DFT results

1. rhombohedral SrBi₂O₄ [R3̄m]: DFT-r2SCAN (remark: doubtful: it includes the strain energy of another functional's geometry) heat of formation -1.82 eV per atom
2. trigonal Y₃PtZn₂ [P3̄m1]: SOGGA11 heat of formation -0.69 eV per atom
3. HgZn4S4Se [R3m]: SCAN (remark: doubtful: it includes the strain energy of another functional's geometry) heat of formation -0.74 eV per atom
4. tetragonal CaGa₄ [I4/mmm]: DFT-r2SCAN heat of formation -0.42 eV per atom
5. LiAlSn2O6 [R3]: N12 (remark: doubtful: it includes the strain energy of another functional's geometry) heat of formation -2.08 eV per atom
6. cubic Zr₄PdPt₃Ge₄ [P4̄3m]: DFT-HSE06 heat of formation -1.14 eV per atom
7. TaW3 [Cmcm]: DFT-HSE06 heat of formation -0.09 eV per atom
8. monoclinic SbBiTeSe₂ [Cm]: SCAN+rVV10 heat of formation -0.20 eV per atom
9. hexagonal YPt₃B₂ [P6/mmm]: r²SCAN+SOC heat of formation -0.60 eV per atom
10. orthorhombic CrAl₂Ga₂ [Fmmm]: DFT (LDA) heat of formation -0.11 eV per atom
11. orthorhombic Ba₂SnS₄ [Ama2]: WC (remark: doubtful: it includes the strain energy of another functional's geometry) heat of formation -1.47 eV per atom
12. rhombohedral In₃Al₄Sb₇ [R3m]: DFT-r2SCAN heat of formation -0.24 eV per atom